Calculated properties

compound	case	theory	outward relaxation of the Zn atom [angstrom]
clean w-ZnO(10-10)	top Zn atom (originally bonded to 3 O) carrying 1 OCH3 (the surface has 1 H on its O atoms), 1.34 nm² surface cell	r²SCAN+rVV10	0.37